DFT results

crystal; case; theory; shortest intracluster Pt–Pt distance [Å]; nearest-neighbour distance to surface Al [Å]; total Bader charge of the cluster [e]; total Hirshfeld spin moment of the cluster [Bohr magnetons]; binding energy of the cluster to the surface, relative to the free cluster in the same frozen geometry (positive if bound) [eV]
adsorbed platinum cluster of 4 atoms on clean NiAl(110); most stable 3D or vertical isomer; r2SCAN+rVV10; 2.57; 2.39; -3.28; 0.4; 11.65